formula; space group; system; theory; remark; total-energy difference E − E(ordered Pmn21) [meV/atom]
GaInP2; Aem2; -; MS2; doubtful: it includes the strain energy of another functional's geometry; -3.093
SnSiO4; Pmn21; ordered, space group Pm, 33% unlike pairs; GGA-PBE; doubtful: it includes the strain energy of another functional's geometry; 0.018
Ge2SSe; Pmc21; -; rVV10; -; 0.357
Zn3MgO4; Pmc21; ordered, space group Pmc21, 33% unlike pairs; HSEsol; doubtful: it includes the strain energy of another functional's geometry; -1.000
Cu3PS4 (copper thiophosphate); Pc; -; r2SCAN meta-GGA; doubtful: it includes the strain energy of another functional's geometry; 149.3
ZnMgO2; P1; ordered, space group Cm, 58% unlike pairs; MACE-MPA-0+D3(BJ) (machine-learned potential); -; -1.155
SnGeS2; Cc; -; PET-OMat-S (machine-learned potential); doubtful: it includes the strain energy of another functional's geometry; -8.647
HfTiO4 (hafnium titanate); Pmma; ordered, space group Pmma, 100% unlike pairs; GGA-PBE; doubtful: it includes the strain energy of another functional's geometry; 9.368